First-principles data

* Nb2Rh2TlSb (I-42d, no. 122): MS0 electron effective mass 0.35 m₀
* C6H14F2N2O10Sn2 (P-1, no. 2), at 2 GPa: GLLB-SC electron effective mass 3.61 m₀